Calculations on Pb2Bi2NiTi3O12 in P1 with r2SCAN+U yield a mean local plus induced spin moment per Ni atom of 2 μB.